Simulation summary

Within HSE03, an antimony dopant on a tin site (Sb_Sn) in Sn2GeTe4 (space group P-1) (substituted fraction x = 1/10) is found to have a near-Fermi-level density of states (DOS, window half-width ≈ 0.4 eV) of 0.337 states/eV per atom. Mn2SSe2 (space group R-3m) was studied in rVV10, where its elastic stiffness c44 equals 13.97 GPa and its Voigt-Reuss-Hill Poisson ratio ν_VRH equals 0.260. The (10-10) facet of C14 Laves phase Tc2Sc (space group P6_3/mmc) (13.5-Å-thick slab) was studied in HSE06 (remark: doubtful: it includes the strain energy of another functional's geometry), where its E_surf equals 2.26 J m⁻². Bi2PtSe (space group R-3m) was studied in PBEsol, where its atomic volume equals 24.7 A^3/atom.